Relaxed structures from a DFT study of Ti on Zn's site in MgZnSe2 (P-4m2)

They can include metastable forms and reference structures, such as a clean host or a free molecule. Learned potentials proposed many of the starting structures, and made any amorphous part.

A periodic cell (Mg12Se24TiZn11, charge +2), relaxed in r2SCAN+rVV10 with forces of up to 0.11 eV/Å left:
48
Lattice="-4.0806 -8.1612 -5.8158 4.0806 -8.1612 5.8158 -8.1612 4.0806 5.8158" pbc="T T T"
Ti -2.048 -6.118 -2.899
Zn -6.225 -6.115 -2.82
Se -2.046 -8.149 -1.597
Se -2.051 -4.095 -1.589
Se -2.044 -12.253 -1.512
Se -6.117 -8.176 -1.532
Se -6.111 -4.052 -1.521
Mg -4.129 -8.151 0.034
Mg -8.172 -4.117 -0.034
Mg -4.128 -4.101 0.05
Se -4.072 -10.197 1.51
Se -0.021 -10.211 1.529
Se -8.142 -6.113 1.521
Se -4.065 -6.129 1.539
Se -0.012 -6.128 1.545
Se -4.085 -2.039 1.514
Se -0.031 -2.04 1.52
Se 0.027 -14.28 1.582
Se -8.197 -2.033 1.596
Zn -10.201 -6.249 2.804
Zn -6.123 -10.196 2.866
Zn -2.067 -10.171 2.909
Zn -6.104 -6.139 2.91
Zn -2.042 -6.123 2.94
Zn -2.065 -2.067 2.922
Zn -6.013 -2.043 3.009
Se -6.107 -12.22 4.269
Se -6.115 -8.178 4.276
Se -2.041 -8.166 4.31
Se 2.041 -8.148 4.309
Se -6.135 -4.103 4.292
Se -2.051 -4.084 4.298
Se -6.13 0.023 4.29
Mg -0.007 -8.154 5.822
Mg -8.14 -8.112 5.767
Mg -4.094 -8.11 5.78
Mg -4.083 -4.075 5.818
Mg -0.016 -4.066 5.81
Mg -4.08 -0.005 5.815
Mg -8.131 4.032 5.769
Mg -8.125 -4.07 5.853
Mg -8.122 -0.023 5.853
Se -4.058 -6.123 7.345
Se 0.013 -6.108 7.326
Se -4.088 -2.039 7.332
Zn -6.113 -5.997 8.632
Zn -2.011 -6.102 8.719
Zn -6.109 -2.04 8.712

A periodic cell (Mg12Se24TiZn11, net moment 2 μB), relaxed in r2SCAN+rVV10:
48
Lattice="-4.0806 -8.1612 -5.8158 4.0806 -8.1612 5.8158 -8.1612 4.0806 5.8158" pbc="T T T"
Zn -6.174 -6.132 -2.922
Ti -2.037 -6.123 -2.904
Se -2.057 -12.259 -1.536
Se -2.044 -8.264 -1.457
Se -6.125 -8.163 -1.526
Se -6.114 -4.091 -1.543
Se -2.047 -3.976 -1.462
Mg -8.158 -8.161 0.005
Mg -4.105 -8.181 0.028
Mg -8.142 -4.093 -0.019
Mg -4.105 -4.06 0.024
Mg 0.011 -4.058 0.023
Se -0.102 -14.283 1.46
Se -4.09 -10.219 1.541
Se -0.006 -10.217 1.527
Se -8.15 -6.121 1.526
Se -4.081 -6.119 1.524
Se 0.003 -6.12 1.513
Se -8.05 -2.035 1.466
Se -4.055 -2.021 1.536
Se 0.015 -2.023 1.536
Zn -6.124 -10.204 2.919
Zn -2.043 -10.203 2.906
Zn 2.028 -10.164 2.897
Zn -10.187 -6.157 2.905
Zn -6.115 -6.122 2.912
Zn -2.032 -6.115 2.893
Zn -6.07 -2.029 2.924
Zn -2.02 -2.043 2.91
Se -6.125 -12.239 4.302
Se -6.118 -8.161 4.294
Se -2.029 -8.154 4.268
Se 2.02 -8.144 4.277
Se -6.113 -4.08 4.292
Se -2.04 -4.083 4.284
Se -6.12 0.011 4.302
Mg -8.179 -8.15 5.787
Mg -0.008 -8.157 5.813
Mg 4.056 -8.175 5.79
Mg -4.057 -8.14 5.793
Mg -8.142 -4.099 5.834
Mg -4.073 -4.079 5.816
Mg -0.007 -4.083 5.815
Se -4.088 -6.116 7.342
Se -0.042 -6.121 7.337
Se -4.076 -2.041 7.344
Zn -2.06 -6.114 8.735
Zn -6.121 -2.039 8.713

A periodic cell (Mg12Se24TiZn11, charge -2, net moment 2 μB), relaxed in r2SCAN+rVV10 with forces of up to 0.12 eV/Å left:
48
Lattice="-4.0806 -8.1612 -5.8158 4.0806 -8.1612 5.8158 -8.1612 4.0806 5.8158" pbc="T T T"
Zn -6.043 -6.135 -2.946
Se -6.076 -8.174 -1.554
Se -6.065 -4.091 -1.566
Se -1.95 -12.263 -1.487
Se -2.113 -8.417 -1.476
Se -2.147 -3.844 -1.463
Mg -8.126 -4.134 -0.085
Mg -4.02 -12.229 -0.016
Mg -8.122 -8.163 -0.039
Mg -4.098 -8.198 0.026
Mg -12.182 -4.125 0.044
Mg -4.111 -3.948 0.113
Se -8.075 -2.072 1.291
Se 0.017 -10.069 1.445
Se 0.033 -2.174 1.436
Se 0.094 -14.291 1.533
Se -8.11 -6.136 1.503
Se -4.009 -6.123 1.501
Se -4.057 -10.222 1.566
Se 0.05 -6.106 1.654
Se -4.142 -2 1.656
Zn -10.209 -6.237 2.832
Zn -2.03 -2.044 2.773
Zn -6.113 -10.215 2.918
Zn -1.959 -10.184 2.896
Zn -6.063 -6.134 2.888
Zn -1.999 -6.1 2.958
Ti -9.954 -2.042 3.128
Zn -7.362 -2.049 3.729
Se -6.115 -12.256 4.255
Se -6.091 -8.17 4.263
Se -1.969 -8.155 4.301
Se 2.096 -8.136 4.335
Se -6.021 -4.185 4.293
Se -1.983 -4.043 4.304
Se -6.029 0.081 4.277
Mg -8.175 -0.214 5.641
Mg -8.166 -3.853 5.657
Mg -4.037 -8.147 5.772
Mg -4.038 -4.091 5.806
Mg 0.057 -8.245 5.886
Mg -8.081 -8.128 5.872
Se -4.047 -6.127 7.334
Se 0.065 -6.108 7.306
Se -4.061 -2.039 7.331
Zn -1.984 -6.13 8.697
Zn -6.14 -6.017 8.677
Zn -6.068 -2.042 8.785

A periodic cell (Mg12Se24TiZn11, charge -4, net moment 2 μB), relaxed in r2SCAN+rVV10 with forces of up to 0.13 eV/Å left:
48
Lattice="-4.0806 -8.1612 -5.8158 4.0806 -8.1612 5.8158 -8.1612 4.0806 5.8158" pbc="T T T"
Zn -6.21 -6.103 -2.93
Zn -3.096 -10.132 -1.956
Se -1.886 -7.749 -1.599
Se -1.818 -12.386 -1.503
Se -6.175 -8.1 -1.504
Se -6.068 -4.066 -1.523
Se -2.016 -3.828 -1.347
Mg -3.951 -8.388 -0.17
Mg -3.925 -11.966 -0.127
Mg -8.106 -4.148 0.007
Mg 0.023 -4.089 0.045
Mg -8.154 -8.072 0.082
Mg -4.045 -4.063 0.057
Se -0.189 -14.382 1.446
Se -0.226 -10.07 1.434
Se -4.032 -6.215 1.421
Se -7.88 -2.067 1.404
Se 0.067 -2.023 1.467
Se -8.21 -6.079 1.57
Se 0.072 -6.11 1.577
Se -3.996 -1.975 1.554
Se -4.14 -10.182 1.702
Ti -10.151 -1.636 2.647
Zn -6.112 -6.109 2.727
Zn -6.208 -10.209 2.931
Zn -2.036 -6.176 2.871
Zn -6.001 -2.027 2.939
Zn -1.893 -1.987 2.914
Zn -2.078 -10.1 3.005
Zn 2.099 -6.242 3.054
Se 1.95 -8.324 4.191
Se -6.119 -8.11 4.155
Se -1.978 -4.099 4.216
Se -6.033 -4.104 4.269
Se -6.09 0.034 4.304
Se -6.137 -12.216 4.367
Se -2.124 -8.094 4.408
Mg 3.911 -8.219 5.722
Mg 0.042 -8.081 5.793
Mg -3.974 -4.071 5.758
Mg -8.136 -3.984 5.754
Mg -7.972 -8.178 5.936
Mg -4.305 -8.11 5.954
Se -3.972 -5.989 7.346
Se -0.021 -5.974 7.269
Se -4.095 -2.052 7.285
Zn -6.192 -7.242 7.819
Zn -1.99 -6.057 8.718

A periodic cell (Mg12Se24TiZn11, charge -3, net moment 1 μB), relaxed in r2SCAN+rVV10:
48
Lattice="-4.0806 -8.1612 -5.8158 4.0806 -8.1612 5.8158 -8.1612 4.0806 5.8158" pbc="T T T"
Zn -6.191 -6.125 -2.943
Zn -2.832 -10.116 -2.124
Se -1.931 -7.864 -1.577
Se -6.076 -4.073 -1.56
Se -1.853 -12.29 -1.453
Se -6.146 -8.136 -1.51
Se -1.991 -3.888 -1.329
Mg -3.977 -12.108 -0.08
Mg -3.987 -8.275 -0.113
Mg -8.094 -4.157 -0.007
Mg -4.063 -4.061 0.027
Mg -8.143 -8.071 0.074
Se -0.17 -14.368 1.444
Se -7.907 -2.08 1.412
Se -0.153 -10.073 1.484
Se -4.054 -6.168 1.457
Se -4.049 -1.976 1.52
Se 0.034 -1.987 1.529
Se -4.122 -10.192 1.594
Se -8.242 -6.079 1.573
Se 0.059 -6.088 1.571
Ti -10.156 -1.699 2.659
Zn -6.148 -6.105 2.751
Zn -6.178 -10.204 2.906
Zn -2.034 -6.158 2.878
Zn -6.033 -2.029 2.949
Zn -2.001 -2 2.877
Zn -2.074 -10.109 2.958
Zn 2.07 -6.17 3.04
Se 1.976 -8.26 4.182
Se -6.12 -8.121 4.154
Se -1.988 -4.07 4.23
Se -6.052 -4.099 4.282
Se -6.087 0.038 4.311
Se -6.122 -12.205 4.354
Se -2.141 -8.104 4.375
Mg 3.936 -8.195 5.714
Mg 0.031 -8.095 5.749
Mg -3.998 -4.052 5.784
Mg -8.125 -4.003 5.793
Mg -4.291 -8.114 5.946
Mg -8.106 0.03 5.886
Mg -7.933 -8.153 5.966
Se -3.981 -5.996 7.346
Se -0.031 -6.04 7.293
Se -4.106 -2.025 7.312
Zn -6.149 -7.295 7.861
Zn -2.009 -6.057 8.725

A periodic cell (Mg12Se24TiZn11, charge -3, net moment 3 μB), relaxed in r2SCAN+rVV10:
48
Lattice="-4.0806 -8.1612 -5.8158 4.0806 -8.1612 5.8158 -8.1612 4.0806 5.8158" pbc="T T T"
Zn -6.156 -6.144 -2.945
Zn -1.99 -10.121 -2.782
Se -2.029 -7.976 -1.581
Se -6.097 -4.084 -1.581
Se -6.119 -8.146 -1.489
Se -1.918 -12.194 -1.448
Se -2.001 -3.83 -1.281
Mg -8.125 -4.073 -0.053
Mg -4.003 -12.251 -0.009
Mg -8.159 -8.134 0.02
Mg -4.019 -8.118 -0.036
Mg -0.036 -8.068 -0.022
Mg -4.092 -4.063 0.011
Mg 0.044 -4.049 0.094
Se -0.188 -14.394 1.402
Se -4.117 -10.188 1.479
Se -0.191 -10.05 1.495
Se -8.171 -6.084 1.507
Se -4.061 -6.102 1.537
Se -7.925 -2.116 1.472
Se -4.019 -2.006 1.541
Se 0.009 -6.082 1.595
Se 0.087 -1.986 1.566
Ti -10.205 -1.65 2.728
Zn -6.168 -10.207 2.832
Zn -6.124 -6.097 2.873
Zn -6.011 -2.026 2.95
Zn -1.967 -2.008 2.898
Zn -2.116 -10.105 2.952
Zn -2.038 -6.16 2.975
Zn 2.021 -6.124 3.08
Se -6.145 -8.165 4.15
Se 1.941 -8.239 4.178
Se -6.135 -12.188 4.313
Se -6.089 -4.083 4.319
Se -1.982 -4.049 4.283
Se -6.108 0.035 4.315
Se -2.205 -8.141 4.415
Mg -0.006 -8.154 5.743
Mg 3.922 -8.218 5.687
Mg -4.026 -4.038 5.81
Mg -4.369 -8.159 6.017
Mg -7.948 -8.148 5.993
Se -0.036 -6.132 7.332
Se -3.979 -5.994 7.343
Se -4.156 -2.008 7.335
Zn -6.176 -7.247 7.886
Zn -2.033 -6.061 8.745

A periodic cell (Mg12Se24TiZn11, charge -1, net moment 1 μB), relaxed in r2SCAN+rVV10 with forces of up to 0.10 eV/Å left:
48
Lattice="-4.0806 -8.1612 -5.8158 4.0806 -8.1612 5.8158 -8.1612 4.0806 5.8158" pbc="T T T"
Zn -6.038 -6.139 -2.923
Se -6.067 -8.182 -1.552
Se -6.07 -4.088 -1.551
Se -1.962 -12.256 -1.494
Se -2.079 -8.345 -1.529
Se -2.145 -3.891 -1.476
Mg -8.152 -4.168 -0.111
Mg -4.029 -12.239 -0.009
Mg -4.086 -8.188 0.016
Mg -12.18 -4.095 0.043
Mg -4.139 -3.971 0.137
Se -8.152 -2.098 1.313
Se -4.043 -10.214 1.546
Se 0.023 -10.121 1.481
Se -8.121 -6.146 1.494
Se -4.017 -6.132 1.515
Se 0.019 -2.134 1.451
Se 0.127 -14.284 1.578
Se 0.041 -6.118 1.613
Se -4.147 -2.008 1.647
Zn -10.206 -6.246 2.811
Zn -2.049 -2.051 2.791
Zn -6.102 -10.21 2.893
Zn -1.978 -10.185 2.909
Zn -6.083 -6.128 2.884
Zn -2.001 -6.109 2.959
Ti -9.885 -1.984 3.145
Zn -7.303 -2.023 3.727
Se -6.129 -12.254 4.236
Se -6.096 -8.168 4.256
Se -1.971 -8.162 4.312
Se 2.093 -8.134 4.334
Se -6.049 -4.151 4.286
Se -1.985 -4.054 4.298
Se -6.037 0.072 4.275
Mg -8.151 -3.944 5.711
Mg -8.143 -0.143 5.697
Mg -4.047 -8.144 5.761
Mg -4.042 -4.076 5.793
Mg -4.032 -0.022 5.775
Mg -8.085 -8.154 5.862
Mg 0.057 -8.241 5.893
Se -4.049 -6.128 7.316
Se 0.076 -6.112 7.324
Se -4.063 -2.044 7.33
Zn -1.991 -6.127 8.68
Zn -6.109 -5.988 8.66
Zn -6.073 -2.038 8.766

A periodic cell (Mg12Se24TiZn11, charge -1, net moment 3 μB), relaxed in r2SCAN+rVV10 with forces of up to 0.12 eV/Å left:
48
Lattice="-4.0806 -8.1612 -5.8158 4.0806 -8.1612 5.8158 -8.1612 4.0806 5.8158" pbc="T T T"
Zn -6.071 -6.139 -2.939
Se -6.053 -4.108 -1.552
Se -1.987 -12.279 -1.503
Se -6.088 -8.165 -1.53
Se -2.032 -8.336 -1.428
Se -2.053 -3.916 -1.416
Mg -8.119 -4.162 -0.1
Mg -4.049 -12.246 -0.011
Mg -4.083 -8.185 0.026
Mg -12.202 -4.092 0.024
Mg -4.084 -3.962 0.103
Se -8.071 -2.048 1.239
Se 0.065 -14.293 1.537
Se -4.062 -10.224 1.549
Se 0.037 -10.192 1.535
Se -8.145 -6.137 1.504
Se -4.038 -6.115 1.512
Se 0.049 -6.113 1.545
Se 0.029 -2.053 1.543
Se -4.176 -2.009 1.657
Zn -2.079 -2.027 2.824
Zn -6.108 -10.215 2.908
Zn -2.003 -10.216 2.912
Zn 2.058 -10.143 2.933
Zn -10.185 -6.187 2.912
Zn -6.096 -6.129 2.864
Zn -1.995 -6.106 2.904
Ti -9.959 -2.041 3.035
Zn -7.023 -2.042 3.432
Se -6.119 -12.259 4.257
Se -6.107 -8.159 4.253
Se -1.959 -8.151 4.26
Se 2.071 -8.132 4.328
Se -6.09 -4.154 4.308
Se -1.998 -4.066 4.279
Se -6.098 0.069 4.305
Mg -4.026 -8.095 5.72
Mg -8.109 -8.168 5.843
Mg -8.129 -4.064 5.815
Mg -4.041 -4.074 5.792
Mg -8.138 -0.005 5.808
Mg -4.051 -0.016 5.789
Mg 0.035 -8.241 5.884
Se -4.069 -6.115 7.323
Se 0.037 -6.121 7.323
Se -4.064 -2.046 7.33
Zn -2.017 -6.119 8.678
Zn -6.09 -2.052 8.742

A periodic cell (Mg12Se24TiZn11, charge +1, net moment 1 μB), relaxed in r2SCAN+rVV10 with forces of up to 0.12 eV/Å left:
48
Lattice="-4.0806 -8.1612 -5.8158 4.0806 -8.1612 5.8158 -8.1612 4.0806 5.8158" pbc="T T T"
Zn -6.195 -6.118 -2.863
Se -2.041 -8.201 -1.576
Se -2.049 -4.041 -1.568
Se -2.041 -12.257 -1.529
Se -6.114 -8.169 -1.527
Se -6.112 -4.062 -1.52
Mg -8.151 -8.166 0
Mg -4.101 -8.157 0.019
Mg -8.16 -4.094 -0.018
Mg -4.099 -4.083 0.029
Se -0.033 -14.279 1.548
Se -4.074 -10.199 1.515
Se -0.017 -10.206 1.509
Se -8.132 -6.118 1.513
Se -4.062 -6.122 1.525
Se -0.006 -6.125 1.517
Se -4.059 -2.035 1.52
Se -0.005 -2.038 1.506
Se -8.118 -2.034 1.561
Zn -10.188 -6.206 2.836
Zn -6.12 -10.197 2.884
Zn -2.052 -10.185 2.905
Zn -6.101 -6.13 2.907
Zn -2.03 -6.117 2.919
Ti -10.201 -2.038 2.903
Zn -2.028 -2.05 2.911
Zn -6.034 -2.042 2.966
Se -6.109 -12.226 4.284
Se -6.108 -8.17 4.284
Se -2.033 -8.159 4.295
Se 2.037 -8.144 4.291
Se -6.115 -4.095 4.295
Se -2.037 -4.078 4.288
Se -6.116 0.013 4.299
Mg 0 -8.153 5.821
Mg -8.149 -8.139 5.777
Mg -4.074 -8.133 5.797
Mg -8.141 -4.077 5.822
Mg -4.07 -4.077 5.816
Mg -0.004 -4.072 5.811
Mg -8.143 -0.008 5.825
Se -4.066 -6.117 7.339
Se -0.01 -6.11 7.335
Se -4.08 -2.04 7.334
Zn -2.034 -6.113 8.729
Zn -6.124 -6.038 8.661
Zn -6.116 -2.04 8.707
Mg -4.068 -4.101 11.595

A periodic cell (Mg12Se24TiZn11, charge -1, net moment 3 μB), relaxed in r2SCAN+rVV10 with forces of up to 0.12 eV/Å left:
48
Lattice="-4.0806 -8.1612 -5.8158 4.0806 -8.1612 5.8158 -8.1612 4.0806 5.8158" pbc="T T T"
Ti -2.183 -6.127 -2.996
Zn -6.18 -6.133 -2.914
Se -2.036 -12.247 -1.54
Se -6.112 -8.168 -1.509
Se -6.115 -4.09 -1.527
Se -2.007 -8.239 -1.432
Se -2.005 -4.009 -1.445
Mg -4.065 -8.182 0.016
Mg -8.16 -8.149 0.003
Mg -8.15 -4.052 0.016
Mg -4.065 -4.041 0.005
Se -0.203 -14.282 1.375
Se -4.085 -10.224 1.532
Se 0.022 -10.217 1.535
Se -8.15 -6.111 1.526
Se -4.07 -6.109 1.505
Se 0.022 -6.114 1.525
Se -8.074 -2.031 1.498
Se -4.027 -2.014 1.532
Se 0.056 -2.02 1.539
Zn -6.121 -10.209 2.904
Zn -2.027 -10.209 2.901
Zn 2.038 -10.216 2.937
Zn -10.178 -6.108 2.937
Zn -6.105 -6.107 2.894
Zn -2.024 -6.113 2.887
Zn -6.085 -2.029 2.873
Zn -1.993 -2.039 2.893
Se -6.107 -12.246 4.281
Se -6.097 -8.156 4.27
Se -2.034 -8.152 4.268
Se 2.041 -8.153 4.27
Se -6.106 -4.072 4.286
Se -2.033 -4.079 4.286
Se -6.112 0.004 4.294
Mg -4.064 -8.176 5.823
Mg 0.006 -8.159 5.8
Mg -8.147 -8.133 5.779
Mg -8.134 -4.086 5.835
Mg -4.077 -4.083 5.813
Mg 0.011 -4.089 5.806
Mg -8.137 0.018 5.836
Se -4.099 -6.12 7.334
Se -0.05 -6.126 7.331
Se -4.082 -2.038 7.337
Zn -2.068 -6.125 8.719
Zn -6.116 -2.037 8.729
Mg -4.075 -4.107 11.598

A periodic cell (Mg24Se48TiZn23, charge +2), relaxed in r2SCAN+rVV10:
96
Lattice="0 8.1612 11.6317 8.1612 -12.2419 0 8.1612 12.2419 0" pbc="T T T"
Mg 8.17 4.089 0.003
Mg 12.238 4.09 0.003
Se 8.151 -6.125 1.52
Se 4.1 -2.033 1.525
Se 8.169 -2.046 1.522
Se 12.24 -2.045 1.521
Se 8.169 2.036 1.518
Se 12.241 2.038 1.519
Se 4.101 6.118 1.521
Se 8.17 6.125 1.525
Se 12.24 6.126 1.526
Se 8.15 10.209 1.523
Se 8.199 -10.2 1.569
Se 4.044 2.044 1.576
Zn 10.206 -5.989 2.807
Zn 10.205 10.061 2.81
Zn 6.102 -6.102 2.899
Zn 6.15 -2.063 2.902
Zn 10.204 -2.032 2.898
Ti 2.039 2.042 2.914
Zn 10.205 2.041 2.93
Zn 6.148 6.141 2.901
Zn 10.204 6.109 2.904
Zn 6.099 10.18 2.899
Zn 6.258 2.038 3.003
Zn 14.156 2.039 3.002
Se 2.04 0.029 4.239
Se 2.042 4.051 4.247
Se 6.124 -4.083 4.288
Se 10.206 -4.079 4.293
Se 6.118 -0.016 4.288
Se 10.203 -0.004 4.286
Se 14.288 -0.017 4.287
Se 6.121 4.095 4.289
Se 10.205 4.084 4.294
Se 14.289 4.096 4.29
Se 6.126 8.161 4.287
Se 10.205 8.156 4.3
Mg 8.157 -4.078 5.813
Mg 8.176 0.003 5.823
Mg 12.229 0.003 5.822
Mg 8.176 4.086 5.833
Mg 12.232 4.084 5.832
Mg 4.092 8.165 5.812
Mg 8.155 8.154 5.819
Mg 12.253 8.153 5.819
Mg 4.14 0.007 5.868
Mg 4.145 4.072 5.874
Mg 16.261 4.073 5.877
Mg 8.102 12.246 5.869
Se 8.172 -6.114 7.341
Se 8.163 -2.041 7.333
Se 8.158 2.038 7.341
Se 12.251 2.037 7.342
Se 4.077 6.127 7.34
Se 8.167 6.125 7.345
Se 12.243 6.123 7.345
Se 4.087 10.202 7.332
Se 8.174 10.197 7.339
Se 12.234 10.199 7.336
Se 4.077 2.038 7.364
Se 8.17 14.277 7.364
Zn 6.126 -2.038 8.707
Zn 10.206 -2.035 8.69
Zn 6.14 2.043 8.74
Zn 10.204 2.057 8.705
Zn 2.045 6.108 8.723
Zn 6.13 6.117 8.716
Zn 10.205 6.119 8.728
Zn 14.279 6.117 8.717
Zn 6.12 10.202 8.709
Zn 10.204 10.198 8.735
Zn 6.107 14.284 8.739
Zn 10.204 14.282 8.758
Se 6.115 -0.013 10.108
Se 10.207 -0.004 10.086
Se 2.043 4.088 10.113
Se 6.119 4.084 10.103
Se 10.204 4.074 10.103
Se 14.29 4.084 10.103
Se 2.047 8.173 10.087
Se 6.127 8.168 10.101
Se 10.206 8.162 10.105
Se 14.283 8.171 10.099
Se 6.132 12.23 10.109
Se 10.204 12.237 10.11
Mg 8.171 0.06 11.57
Mg 4.087 4.071 11.622
Mg 8.163 4.093 11.612
Mg 12.245 4.094 11.612
Mg 0.008 8.104 11.57
Mg 4.081 8.107 11.577
Mg 8.17 8.149 11.625
Mg 12.24 8.152 11.626
Mg 4.078 12.303 11.574
Mg 8.159 16.311 11.622

A periodic cell (Mg24Se48TiZn23, net moment 2 μB), relaxed in r2SCAN+rVV10:
96
Lattice="0 8.1612 11.6317 8.1612 -12.2419 0 8.1612 12.2419 0" pbc="T T T"
Mg 12.241 -4.08 0.001
Mg 8.161 0.003 0.002
Se 8.068 -10.202 1.468
Se 8.161 -6.123 1.523
Se 4.079 -2.04 1.527
Se 8.161 -2.038 1.525
Se 12.245 -2.038 1.524
Se 4.17 2.044 1.48
Se 8.184 2.044 1.523
Se 12.215 2.039 1.516
Se 4.077 6.12 1.526
Se 8.157 6.118 1.522
Se 12.241 6.117 1.521
Se 8.163 10.2 1.525
Zn 6.12 -6.124 2.903
Zn 10.197 -6.077 2.905
Zn 6.121 -2.041 2.906
Zn 10.203 -2.025 2.901
Ti 2.034 2.039 2.91
Zn 6.165 2.043 2.913
Zn 10.201 2.038 2.912
Zn 14.235 2.036 2.897
Zn 6.119 6.121 2.904
Zn 10.2 6.102 2.898
Zn 6.123 10.201 2.906
Zn 10.203 10.157 2.907
Se 6.121 -4.083 4.286
Se 10.199 -4.047 4.289
Se 6.122 -0.001 4.29
Se 10.201 0.005 4.291
Se 14.278 0.001 4.286
Se 6.12 4.081 4.289
Se 10.199 4.071 4.287
Se 14.278 4.077 4.283
Se 2.037 4.174 4.338
Se 10.201 8.125 4.285
Se 6.119 8.161 4.286
Se 10.201 12.147 4.341
Mg 8.159 -4.077 5.816
Mg 4.094 -0.02 5.835
Mg 8.162 -0.001 5.818
Mg 12.239 -0.002 5.816
Mg 4.09 4.111 5.833
Mg 8.162 4.08 5.813
Mg 12.238 4.075 5.809
Mg 16.303 4.105 5.829
Mg 4.078 8.166 5.814
Mg 8.161 8.154 5.81
Mg 12.24 8.152 5.812
Mg 8.143 12.22 5.834
Se 8.162 -2.039 7.347
Se 4.074 2.048 7.325
Se 8.163 2.041 7.34
Se 12.241 2.04 7.342
Se 8.164 6.115 7.338
Se 12.239 6.11 7.336
Se 4.081 10.203 7.347
Se 8.165 14.287 7.323
Se 8.153 -6.108 7.358
Se 4.085 6.14 7.36
Se 8.152 10.184 7.351
Se 12.247 10.183 7.35
Zn 6.122 -2.045 8.724
Zn 10.203 -2.042 8.727
Zn 6.114 2.046 8.707
Zn 10.202 2.036 8.725
Zn 2.039 6.127 8.731
Zn 6.129 6.119 8.722
Zn 10.201 6.118 8.719
Zn 14.272 6.117 8.722
Zn 6.118 10.196 8.729
Zn 10.2 10.196 8.721
Zn 6.128 14.289 8.71
Zn 10.2 14.283 8.712
Se 6.105 0.008 10.082
Se 10.202 -0.003 10.111
Se 2.04 4.079 10.101
Se 6.119 4.078 10.099
Se 10.2 4.079 10.105
Se 14.281 4.078 10.103
Se 2.041 8.166 10.117
Se 6.131 8.152 10.1
Se 10.198 8.155 10.103
Se 14.267 8.153 10.097
Se 10.2 12.243 10.093
Se 6.134 12.252 10.085
Mg 8.137 0.014 11.605
Mg 4.08 4.08 11.63
Mg 8.156 4.082 11.63
Mg 16.3 8.145 11.611
Mg 4.099 8.152 11.617
Mg 12.235 8.159 11.628
Mg 8.163 12.242 11.626
Mg 12.237 12.241 11.624
Mg 4.102 12.256 11.61
Mg 8.16 16.322 11.63

A periodic cell (Mg24Se48TiZn23, charge +1, net moment 1 μB), relaxed in r2SCAN+rVV10:
96
Lattice="0 8.1612 11.6317 8.1612 -12.2419 0 8.1612 12.2419 0" pbc="T T T"
Mg 8.167 4.083 0
Se 8.119 -10.198 1.546
Se 8.152 -6.122 1.512
Se 4.093 -2.041 1.513
Se 8.161 -2.044 1.52
Se 12.243 -2.043 1.521
Se 8.174 2.038 1.52
Se 12.226 2.039 1.518
Se 4.091 6.12 1.514
Se 8.164 6.12 1.523
Se 12.24 6.121 1.523
Se 8.152 10.203 1.513
Se 4.118 2.039 1.553
Zn 10.202 -6.033 2.845
Zn 10.204 10.112 2.841
Zn 6.113 -6.114 2.899
Zn 6.132 -2.051 2.903
Zn 10.202 -2.03 2.894
Ti 2.035 2.04 2.918
Zn 10.201 2.039 2.922
Zn 6.131 6.129 2.9
Zn 10.202 6.107 2.902
Zn 6.112 10.193 2.901
Zn 6.207 2.043 2.957
Zn 14.194 2.043 2.952
Se 6.12 -4.083 4.284
Se 10.202 -4.066 4.285
Se 2.041 -0.051 4.261
Se 6.121 -0.009 4.291
Se 10.202 -0.003 4.287
Se 14.283 -0.008 4.289
Se 2.034 4.13 4.265
Se 6.12 4.091 4.294
Se 10.2 4.079 4.292
Se 14.28 4.09 4.292
Se 10.201 8.147 4.285
Se 6.121 8.161 4.283
Mg 8.158 -4.077 5.808
Mg 4.107 -0.005 5.839
Mg 8.169 -0.002 5.819
Mg 12.234 -0.002 5.819
Mg 4.105 4.087 5.842
Mg 8.168 4.083 5.826
Mg 12.232 4.081 5.826
Mg 16.289 4.088 5.847
Mg 4.083 8.166 5.808
Mg 8.157 8.155 5.81
Mg 12.243 8.152 5.81
Mg 8.132 12.236 5.84
Se 8.167 -6.111 7.343
Se 8.161 -2.044 7.337
Se 4.069 2.039 7.337
Se 8.161 2.036 7.341
Se 12.244 2.035 7.343
Se 4.074 6.13 7.34
Se 8.163 6.125 7.341
Se 12.241 6.122 7.342
Se 4.082 10.199 7.338
Se 8.166 10.195 7.336
Se 12.236 10.194 7.333
Se 8.17 14.28 7.339
Zn 6.12 -2.04 8.708
Zn 10.202 -2.041 8.706
Zn 6.123 2.041 8.716
Zn 10.202 2.042 8.72
Zn 2.041 6.118 8.727
Zn 6.124 6.119 8.714
Zn 10.202 6.119 8.724
Zn 14.279 6.119 8.718
Zn 6.121 10.199 8.713
Zn 10.202 10.198 8.724
Zn 6.118 14.281 8.722
Zn 10.201 14.281 8.738
Se 6.109 -0.005 10.096
Se 10.203 -0.01 10.103
Se 2.039 4.082 10.106
Se 6.115 4.079 10.093
Se 10.201 4.076 10.103
Se 14.287 4.079 10.096
Se 2.041 8.17 10.105
Se 6.124 8.162 10.1
Se 10.201 8.161 10.102
Se 14.277 8.168 10.098
Se 6.131 12.235 10.101
Se 10.201 12.238 10.101
Mg 8.153 0.027 11.592
Mg 4.084 4.07 11.62
Mg 8.155 4.088 11.614
Mg 12.244 4.088 11.616
Mg 4.087 8.138 11.601
Mg 16.316 8.137 11.598
Mg 8.164 8.155 11.627
Mg 12.237 8.156 11.627
Mg 12.235 12.246 11.63
Mg 4.087 12.266 11.6
Mg 8.156 16.313 11.622
